## monoclinic Ca2PtScO6 (P21/c, monoclinic)
r2SCAN results
field gradient Vzz (Ca): -2.28 ×10²¹ V/m²
field gradient's asymmetry (Ca): 0.06
quadrupole coupling size (Ca): 2.25 MHz
highest NQR line (Ca): 0.482 MHz
field gradient Vzz (Sc): -0.69 ×10²¹ V/m²
field gradient's asymmetry (Sc): 0.78

## hexagonal LaPd4Ga6 (P-6m2, hexagonal)
r2SCAN results
field gradient Vzz (La): -7.88 ×10²¹ V/m²
field gradient's asymmetry (La): 0.00
quadrupole coupling size (La): 39.3 MHz
highest NQR line (La): 8.41 MHz

## cubic Nb6WGa (Pm-3, cubic)
r2SCAN results
field gradient Vzz (Nb): 13.4 ×10²¹ V/m²
field gradient's asymmetry (Nb): 0.88
quadrupole coupling size (Nb): 104 MHz
highest NQR line (Nb): 16.2 MHz
field gradient Vzz (W): 0.00 ×10²¹ V/m²
field gradient Vzz (Ga): 0.00 ×10²¹ V/m²

## SrPdP (I41md)
r2SCAN results
field gradient Vzz (Sr): -1.24 ×10²¹ V/m²
field gradient's asymmetry (Sr): 0.08
quadrupole coupling size (Sr): 9.17 MHz
highest NQR line (Sr): 1.53 MHz
field gradient Vzz (P): -2.84 ×10²¹ V/m²
field gradient's asymmetry (P): 0.41

## orthorhombic SrNi5B2 (Immm, orthorhombic)
r2SCAN results
field gradient Vzz (Sr): 7.26 ×10²¹ V/m²
field gradient's asymmetry (Sr): 0.68
quadrupole coupling size (Sr): 53.5 MHz
highest NQR line (Sr): 8.58 MHz
field gradient Vzz (B): 0.21 ×10²¹ V/m²
field gradient's asymmetry (B): 0.52

## α-Bi(SeO3)Cl
r2SCAN results
field gradient Vzz (Cl): -7.59 ×10²¹ V/m²
field gradient's asymmetry (Cl): 0.90
quadrupole coupling size (Cl): 15.0 MHz
highest NQR line (Cl): 8.44 MHz

## orthorhombic CuP2Se (Pbca, orthorhombic)
r2SCAN+rVV10 results
field gradient Vzz (Cu): 1.64 ×10²¹ V/m²
field gradient's asymmetry (Cu): 0.87
quadrupole coupling size (Cu): 8.73 MHz
highest NQR line (Cu): 4.88 MHz
field gradient Vzz (Se): 43.9 ×10²¹ V/m²
field gradient's asymmetry (Se): 0.07

## triclinic Bi6CdNb3O18 (P1, triclinic)
r2SCAN results
field gradient Vzz (Cd): -8.02 ×10²¹ V/m²
field gradient's asymmetry (Cd): 0.54

## glaserite-type K3Na(SeO4)2
r2SCAN results
field gradient Vzz (Na): -0.22 ×10²¹ V/m²
field gradient's asymmetry (Na): 0.00
quadrupole coupling size (Na): 0.545 MHz
highest NQR line (Na): 0.273 MHz
field gradient Vzz (Se): -2.86 ×10²¹ V/m²
field gradient's asymmetry (Se): 0.00

## orthorhombic Hf2NiSi3 (Fmmm, orthorhombic)
r2SCAN results
field gradient Vzz (Ni): -5.23 ×10²¹ V/m²
field gradient's asymmetry (Ni): 0.03
quadrupole coupling size (Ni): 20.5 MHz
highest NQR line (Ni): 10.3 MHz

## tetragonal Mo2Ni6Cu (P42/mnm, tetragonal)
r2SCAN results
field gradient Vzz (Mo): -3.29 ×10²¹ V/m²
field gradient's asymmetry (Mo): 0.15
quadrupole coupling size (Mo): 1.75 MHz
highest NQR line (Mo): 0.522 MHz
field gradient Vzz (Cu): 0.70 ×10²¹ V/m²
field gradient's asymmetry (Cu): 0.23

## Cs6Au2Br3Cl (C2/m)
r2SCAN+rVV10 results
field gradient Vzz (Cl): 0.13 ×10²¹ V/m²
field gradient's asymmetry (Cl): 0.63
quadrupole coupling size (Cl): 0.258 MHz
highest NQR line (Cl): 0.137 MHz

## monoclinic CuFe2Cl8 (C2/m, monoclinic)
r2SCAN+U+rVV10 results
field gradient Vzz (Cu): 20.8 ×10²¹ V/m²
field gradient's asymmetry (Cu): 0.03
quadrupole coupling size (Cu): 110 MHz
highest NQR line (Cu): 55.2 MHz
field gradient Vzz (Fe): -5.03 ×10²¹ V/m²
field gradient's asymmetry (Fe): 0.18

## hexagonal Li2TaNbSe4 (P-6m2, hexagonal)
r2SCAN results
field gradient Vzz (Li): -0.046 ×10²¹ V/m²
field gradient's asymmetry (Li): 0.00
quadrupole coupling size (Li): 0.044 MHz
highest NQR line (Li): 0.022 MHz
field gradient Vzz (Ta): -7.98 ×10²¹ V/m²
field gradient's asymmetry (Ta): 0.00

## orthorhombic C4H9NO3 (P212121, orthorhombic)
r2SCAN+rVV10 results
field gradient Vzz (N): 2.45 ×10²¹ V/m²
field gradient's asymmetry (N): 0.32
quadrupole coupling size (N): 1.21 MHz
highest NQR line (N): 1.01 MHz

## orthorhombic NaSrBr2Cl (Cmcm, orthorhombic)
r2SCAN+rVV10 results
field gradient Vzz (Cl): -1.63 ×10²¹ V/m²
field gradient's asymmetry (Cl): 1
quadrupole coupling size (Cl): 3.21 MHz
highest NQR line (Cl): 1.85 MHz

## tetragonal NaAc(CN2)2 (I422, tetragonal)
r2SCAN results
field gradient Vzz (Na): 0.73 ×10²¹ V/m²
field gradient's asymmetry (Na): 0.00
quadrupole coupling size (Na): 1.85 MHz
highest NQR line (Na): 0.923 MHz
field gradient Vzz (Ac): 2.20 ×10²¹ V/m²
field gradient's asymmetry (Ac): 0.00

## orthorhombic SrCaCu (Immm, orthorhombic)
r2SCAN results
field gradient Vzz (Sr): -2.37 ×10²¹ V/m²
field gradient's asymmetry (Sr): 0.44
quadrupole coupling size (Sr): 17.5 MHz
highest NQR line (Sr): 2.86 MHz
field gradient Vzz (Ca): 1.12 ×10²¹ V/m²
field gradient's asymmetry (Ca): 0.37

## monoclinic KTlS (P21/m, monoclinic)
r2SCAN+rVV10 results
field gradient Vzz (K): -0.92 ×10²¹ V/m²
field gradient's asymmetry (K): 0.58
quadrupole coupling size (K): 1.34 MHz
highest NQR line (K): 0.708 MHz
field gradient Vzz (Tl): -17.1 ×10²¹ V/m²
field gradient's asymmetry (Tl): 0.13

## Tl2GaCrO6 (C2/m)
r2SCAN results
field gradient Vzz (Cr): 1.87 ×10²¹ V/m²
field gradient's asymmetry (Cr): 0.29
quadrupole coupling size (Cr): 6.77 MHz
highest NQR line (Cr): 3.43 MHz

## Ti6CoZn5 (Immm)
r2SCAN results
field gradient Vzz (Co): 1.15 ×10²¹ V/m²
field gradient's asymmetry (Co): 0.13
quadrupole coupling size (Co): 11.7 MHz
highest NQR line (Co): 2.49 MHz

## ZrPd4Zn2In (P4/mmm)
r2SCAN results
field gradient Vzz (Zr): 4.56 ×10²¹ V/m²
field gradient's asymmetry (Zr): 0.00
quadrupole coupling size (Zr): 19.4 MHz
highest NQR line (Zr): 5.82 MHz
field gradient Vzz (Pd): 7.18 ×10²¹ V/m²
field gradient's asymmetry (Pd): 0.00

## orthorhombic MgRhIn4 (Pmma, orthorhombic)
r2SCAN results
field gradient Vzz (Mg): -1.77 ×10²¹ V/m²
field gradient's asymmetry (Mg): 0.38
quadrupole coupling size (Mg): 8.54 MHz
highest NQR line (Mg): 2.49 MHz

## orthorhombic Ir2GeSb (Pmc21, orthorhombic)
r2SCAN results
field gradient Vzz (Ge): 15.8 ×10²¹ V/m²
field gradient's asymmetry (Ge): 0.55
quadrupole coupling size (Ge): 74.8 MHz
highest NQR line (Ge): 12.2 MHz
field gradient Vzz (Sb): -10.4 ×10²¹ V/m²
field gradient's asymmetry (Sb): 0.91